Simulation summary

At the DD-RSH-CAM level, cubic LiTiRhSi (lithium titanium rhodium silicide) [F4̄3m] shows a theoretical bandgap energy of 1.68 eV.